{"formula": "diamond cubic Si", "sg": "Fd-3m", "case": "B on Si's site next to Zn on Si's site, charge 0, spin 1/2, about Cs symmetry, nucleus: Si with 4 Si at 2.35 to 2.36 Å, 3.79 Å from the atom with the most spin, mean of 2 alike", "xc": "DD-PBE0 on HSE06 geometries", "remark": "the ground state is unsure; probably depends on the cell's size", "spin-up minus spin-down electron count in the atom's Voronoi cell [electrons]": 0.016}